First-principles data

| Compound | Symmetry | Case | Theory | Remark | Result |
|---|---|---|---|---|---|
| cubic (zinc-blende) ZnS(110) with H$_{2}$S adsorbed two-thirds molecularly and one-third dissociatively as SH and H, at one molecule per surface Zn site | - | band of the S-H stretch of hydrogen-bonded SH2 bonded to Zn (the lower in wavenumber of 2 such; one mode per cell) at the reacting site before the step S-H* + MoO2Cl2 → S-MoO2Cl* + HCl, cell covering 1.2 square nanometres | rev-vdW-DF2 | - | harm. freq. 2106 cm⁻¹ |
| MoF$_{6}$* + BH$_{2}$* → MoF$_{5}$* + BH$_{2}$F* on Mo(111) | - | - | harmonic transition-state theory on rev-vdW-DF2 | this method missed its lab check on barriers; the path may rise further; only an estimate, as no saddle converged | log10 of the forward rate constant in s⁻¹ at 200 °C, per site at unit coverages 8.3; log10 of the forward rate constant in s⁻¹ at 300 °C, per site at unit coverages 8.8; log10 of the forward rate constant in s⁻¹ at 400 °C, per site at unit coverages 9.2; log10 k$_{b}$ (s⁻¹ per site, unit coverages) at 300 °C -3.4 |
| bimolecular gas-phase abstraction step Br + AlH(CH$_{3}$)$_{2}$ → AlH(CH$_{2}$)(CH$_{3}$) + HBr | - | - | ωB97M-V//ωB97X-D3(BJ) | - | heat of reaction ΔH at 298 K 52.3 kJ/mol; reaction free energy ΔG at 100 °C and 1 bar 44.3 kJ/mol; reaction free energy ΔG at 200 °C and 1 bar 41.5 kJ/mol; reaction free energy ΔG at 300 °C and 1 bar 38.6 kJ/mol; reaction free energy ΔG at 400 °C and 1 bar 35.5 kJ/mol |
| product complex of the gas-phase ligand exchange Pt(MeCp)(CH3)3 + TiCl4 → Pt(MeCp)(CH3)2Cl + Ti(CH3)Cl3 | - | singlet state | ωB97X-D3(BJ) | - | Ti–C distance (bond formed in the reaction) 2.05 angstrom; MBO(Ti–C) for the bond formed during the reaction 1.22 |
| amorphous In-Ga-Zn oxide (In:Ga:Zn = 5:1:3) | - | O atom (bonded to 4 In and 1 Zn at 2.14 to 2.57 Å), defect-free, quenched sample 6 | r2SCAN with semicore states | such values missed their lab check; a learned potential made the glass | ¹⁷O NMR quadrupolar coupling parameter C_Q -2.28 MHz |
| H/Ge(001)-(2×1), H-covered everywhere but the reaction site | - | reaction Br* + H* → HBr(g) (recombinative desorption) at the two atoms of one dimer (Ge-Br and Sn-H), cell cross-section 2.56 nm² parallel to the surface | HSE06-D3(BJ)//r2SCAN+rVV10 with a ωB97M-V cluster correction | r2SCAN+rVV10 missed its lab check on barriers; no saddle was found | barrier height 2.01 eV |
| monoclinic BiSbTe$_{3}$ | P2/m | Y-on-Bi substitution, atomically ordered alloy, growth limit most favourable to defect formation, yttrium and bismuth chemical potentials of -4.07 and -0.53 eV, respectively, measured from the elements | r2SCAN+rVV10 with HSE06 band edges | an unsure finite-size correction; not checked against measurements | defect formation energy at the valence band maximum (q = 0) 0.21 eV; formation energy with the Fermi level at midgap 0.21 eV |
| V_Si-3H complex near the HfSiO$_{4}$/Si(001) interface | - | 3.1 Å deep in Si, interface 1, top HfSiO$_{4}$/Si(001) interface | HSE06 | one site in one model; this method missed its lab check | isotropic part of the 29Si hyperfine tensor at the atom with the largest spin, charge state 0 -283.3 MHz |
| polar orthorhombic (Pca21) ZrO$_{2}$ with Mg on 3.12% of the cation sites and Ta on 6.25% of the cation sites | - | zero external stress, single Zr$_{29}$Ta$_{2}$MgO$_{64}$ SQS cell, concerted ferroelectric switching by O migration across the cation layers via Pbcm | LDA | the same calculation in r2SCAN+rVV10 missed its lab check; real films switch at far lower fields | intrinsic coercive field from the maximum slope of the switching path, forward 14.2 MV/cm; backward intrinsic coercive field (maximum-slope estimate from the switching path) 14.2 MV/cm |
| Si(110):H (1 H per top Si) + 2.4 HCl/nm² | - | recoil ejection of Cl from the surface, outward normal impulse on the chlorine atom, bound to 1 surface silicon atom and recessed 1.01 Å from the highest atom, 1.25 nm² simulation cell at 0 K | r2SCAN | Bader's method divides the host's own bonds unreliably | pre-recoil average Bader net charge of the silicon atoms bonded to it 1.80 e |
| Cu(dmap)2 adsorbed on Al-terminated θ-CuAl2(001) precovered with 5.5 CH3 per nm² | - | 1.83 nm² cell, dmap: 1-dimethylamino-2-propoxide | rev-vdW-DF2 | this method missed its lab check on clean surfaces; the surface itself rearranges; the layer rearranges into a higher form than its reference, and a lower one may exist; a bond is so stretched that an adsorbate may be little more than its pieces; the clean surface was searched harder than the layer | change in E$_{ads}$ with respect to the pristine surface (positive = less strongly bound) 1.22 eV |
| rock-salt ZrN | Fm-3m | In migration by the vacancy mechanism, path: the lowest for long-range travel, on Zr's site, paired with a vacancy of Zr | r2SCAN | not checked against measurements | E$_{m}$ 4.38 eV |
| GaP (gallium(III) phosphide) | - | interstitial H, net magnetization 1 μB (q = 0), 0 μB (q = -1), metastable geometry for q = 0 | HISS + one-dimensional multiphonon theory with HSE06 coupling | one charge is never the lowest (negative U); from an extrapolated curve; such values missed their lab check badly, and real capture can be far faster | hole capture cross section by direct multiphonon emission at 300 K for the defect in charge state -1 2e-15 cm² |
| reactant-side complex (gas-phase protolysis, NiCl$_{2}$ + H$_{2}$O$_{2}$ → Ni(OOH)Cl + HCl) | - | total spin 1 | ωB97X-D3(BJ) | - | length of the Ni–Cl bond that is cleaved in the reaction 2.14 angstrom; MBO of the Ni–Cl bond that breaks in the reaction 0.93; length of the H–O bond that is cleaved in the reaction 0.98 angstrom; MBO of the H–O bond that breaks in the reaction 0.93; Ni–O distance (bond formed in the reaction) 2.05 angstrom; MBO(Ni–O) for the bond formed during the reaction 0.37 |
| CH$_{3}$OH* dissociating to CH$_{3}$O* + H* on Ru(0001) at 1.9 chd/nm² | - | 1.59 nm² cell, chd: 1,3-cyclohexadiene | rev-vdW-DF2 | this method missed its lab check on clean surfaces' barriers; the clean surface's cell may differ in width | coverage-induced shift of the transition-state energy from its clean-surface value, both relative to the gas phase -0.03 eV |
| amorphous oxide of In and Ga in the atomic ratio 1:1 | - | O atom (bonded to 3 In and 1 Ga at 1.84 to 2.32 Å), pristine structure from quench run 7 | LAK on r2SCAN geometries | such values missed their lab check; a learned potential made the glass | ¹⁷O NMR quadrupolar coupling parameter C_Q -1.87 MHz |
| a-InGaZnO (In:Ga:Zn = 3:1:2) | - | In atom (bonded to 6 O; 3.82 Å from the defect) at an O vacancy (charge 0; the missing O was bonded to 1 In and 2 Zn; nearest metals Zn at 1.7 Å, Zn at 1.8 Å, In at 1.8 Å, In at 3.2 Å and Ga at 3.5 Å) | LAK on r2SCAN geometries | such values missed their lab check, which had only other elements; a learned potential made the glass | ¹¹⁵In quadrupolar coupling constant C_Q -246 MHz |
| solution-phase (water) cleavage of Si-H in cluster Si(CH$_{3}$)$_{3}$-H representing H-rich SiC or SiCO, by HF$_{2}$⁻ | - | reactants plus 3 explicit H2O, etchant conc. 1 M, direct non-adduct route | B3LYP-D4/C-PCM | this method missed its lab check | ΔG at 25 °C from the lower to the upper of the two points defining the ωB97M-V barrier 113.7 kJ/mol |
| GaAs (gallium(III) arsenide) | - | C-on-As substitution adjacent to a missing As atom, charge +1, spin 1/2, about Cs symmetry, nucleus: Ga with 3 As at 2.44 to 2.45 Å, with the most spin | HSE06 | this charge is never the stable one | Voronoi atomic spin population ρ 0.378 electrons; s-orbital spin population in the atom's PAW sphere 0.045 electrons; PAW-sphere p spin population of the atom 0.160 electrons; d-orbital spin population in the atom's PAW sphere 0.001 electrons |
| α-quartz SiO$_{2}$(10$\bar{1}$0) with 7.6 vicinal silanols per nm² | - | etch step (*O)SiF3 + H2O(g) → *OH + SiF3(OH)(g) (H2O breaking the last Si-O back bond; once the site has reacted with 2 HF), computational cell spanning 1.31 nm² in the surface plane | HSE06-D3(BJ)//r2SCAN+rVV10 with a ωB97M-V cluster correction | r2SCAN+rVV10 missed its lab check on barriers | intrinsic activation barrier (referenced to the adsorbed reactants) 1.35 eV; ΔE‡ measured from the separated reactants 0.67 eV; E(TS) − E(adsorbed products) 1.30 eV |
| reaction of ZrF4 with HBr to form ZrBrF3 and HF in the gas phase | - | - | ωB97M-V//ωB97X-D3(BJ) | this method missed its lab check on activation energies; the saddle lies below the separated products | activation enthalpy at 298 K relative to the separated reactants on the singlet surface 16.6 kJ/mol |
| Al(CH$_{3}$)$_{3}$* → Al(CH$_{3}$)$_{2}$* + CH$_{3}$* step on a mixed Al/Co-terminated CoAl(110) slab carrying 6.6 co-adsorbed Cl per nm² | - | 0.91 nm² of surface per periodic cell | harmonic transition-state theory on rev-vdW-DF2 | this method missed its lab check on clean surfaces' barriers; the saddle has no imaginary mode on a rigid slab; the layer rearranges into a higher form than its reference, and a lower one may exist; any barrier to entering the layer is left out; DFT didn't follow the whole path | log10 of the reactive uptake coefficient at 300 °C, excluding site blocking by the layer -4.9 |
| amorphous Al$_{2}$O$_{3}$ surface carrying 7.2 × 10¹⁴ OH/cm² | - | band of the bend of OH bonded to Al and Hf (one mode per cell) at the reacting site after the step O-H* + HfCl4 → O-HfCl3* + HCl, cell covering 1.1 square nanometres | PBEsol | not checked against measurements; one small patch, and a learned potential made the glass; other bonds also changed, which the equation doesn't show; the product may have lower forms; rough, from few k-points | in-plane IR intensity per cell (x + y) 340 km/mol |
| fully strained Si$_{0.5}$Ge$_{0.5}$ epilayer on (001)-oriented silicon | - | Ge atom (bonded to 2 Si at 2.41 to 2.53 Å and 1 Ge at 2.45 Å; 2.1 Å from the defect's centre; 6.3 Å into the Si0.5Ge0.5 from the interface) at a Ge vacancy (charge 0; 7.8 Å into the Si0.5Ge0.5 from the interface) in a stack | HSE06 ΔSCF | atoms' shifts narrowly missed their lab check; one small model of the interface | Ge 2p core-level shift relative to the mean binding energy inside defect-free Si$_{0.5}$Ge$_{0.5}$ -0.11 eV |
| bare Pd(111) | - | ordered monolayer of the phosphonic acid C6H7O3P (R-PO(OH)2 → RPO3H* + ½ H2, R = phenyl), 5.09 molecules per nm², 2 per cell | BEEF-vdW on rev-vdW-DF2 geometries | not checked against measurements; r2SCAN+rVV10's magnetism here may be an artefact | bare-substrate work function 5.48 eV |
| β-trisilicon tetranitride | P6$_{3}$/m | B-on-Si substitution adjacent to a Hf-on-Si substitution, charge 0, spin 1/2, about Cs symmetry, nucleus: N with 1 B at 1.56 Å and 2 Si at 1.73 to 1.74 Å, 2.5 Å from the atom with the most spin, mean of 2 alike | HSE06 | - | ¹⁴N principal hyperfine coupling constant (smallest in magnitude) 2.12 MHz; ¹⁴N principal hyperfine coupling constant (middle by magnitude) 2.19 MHz; largest-magnitude principal component of the nitrogen-14 hyperfine interaction 10.2 MHz; core polarisation term of the ¹⁴N isotropic HFCC -2.47 MHz |
| clean MgO(100) | - | F atom (bonded to 5 Mg of the surface) of reacted hexafluorobutadiene (split into C4F5 (on Mg and O) and F (on Mg)), adsorbed at an areal density of 0.71/nm² | HSE06 ΔSCF on r2SCAN+rVV10 geometries | its lab check passed, but had no case like this; other products may be lower | F 1s BE (vs. E$_{vac}$ of the adsorbate-free surface, one-point calibration to experiment) 690.10 eV |
| Ta(CH$_{3}$)Cl$_{2}$* → Ta(CH$_{3}$)Cl* + Cl* on the N-terminated ε-TaN(10$\bar{1}$1) surface | - | - | RPBE//rev-vdW-DF2 | - | E$_{TS}$ − E$_{IS}$, with the adsorbed reactant as initial state 0.29 eV |
| zircon (ZrSiO$_{4}$) | - | P-on-Si substitution, charge 0, spin 1/2, about Cs symmetry, nucleus: O with 1 Si at 1.61 Å and 2 Zr at 2.19 to 2.21 Å, 2.21 Å from the atom with the most spin, mean of 2 alike | PBEsol on HSE06 geometries | this charge is never the stable one; not a gapped ground state in this method | ¹⁷O A$_{iso}$ 4.93 MHz; ¹⁷O anisotropic HFCC A$_{aniso}$ (A∥ = A$_{iso}$ + 2A_aniso) -0.85 MHz; Voronoi atomic spin population ρ 0.025 electrons |
| trigonal HfS$_{2}$ (hafnium disulphide) | P$\bar{3}$m1 | cleavage along the (10$\bar{1}$0) plane, 1T, interplanar spacing at the cut 1.05 Å, S outermost on both halves | r2SCAN+rVV10 | - | rigid decohesion energy at an opening of 1.05 Å 1.360 J/m²; rigid decohesion energy at an opening of 1.4 Å 1.690 J/m²; rigid decohesion energy at an opening of 1.9 Å 1.965 J/m²; rigid decohesion energy at an opening of 2.6 Å 2.149 J/m²; rigid decohesion energy at an opening of 3.6 Å 2.257 J/m²; rigid separation energy in the large-separation limit 2.345 J/m² |
| an O vacancy with 2 N in place of 2 O beside it near the interface of SiO2 on the polar faces of GaN | - | 0.7 Å into the amorphous SiO2 from interface 1, the Ga face, (0001), of GaN against SiO2 | TASK | one site in one model; one charge is only metastable; involves a charge at which two N have bonded as N2 or its anion; includes a wider rearrangement of the stack; its depth differs with its charge; the same calculation in HSE06 missed its lab check | trap energy E$_{T}$ − E$_{V}$ for the +4/+3 transition, with respect to the GaN valence band -0.33 eV |
| rhombohedral lanthanum aluminum oxide | R$\bar{3}$c | Sr-on-La substitution adjacent to a missing O atom, charge +1, atom: Sr with 11 O at 2.58 to 2.79 Å and 3 Al at 3.20 to 3.26 Å, part of the defect | HSE06 ΔSCF on r2SCAN geometries | such values missed their lab check, which had only other elements | Sr 3d core-level binding energy shift relative to substitutional Sr on the La site in charge state -1 0.41 eV |